Simulation summary

Formula & System & Theory & Remark & Ground-state QTAIM charge of Pd [e] & Q_Bader of Pd (final state, incl. core-hole charge) [e] \\
\hline
clean Pd(111) & surface Pd atom (bonded to 9 Pd, and to Mo of the adsorbate; 0.1 Å above the adsorbate-free surface's top heavy atom) beside intact adsorbed MoO2Cl2, coverage 0.95 per nm² & r2SCAN on r2SCAN+rVV10 geometries & at best metastable, as a reacted form is lower & -0.21 & -0.01 \\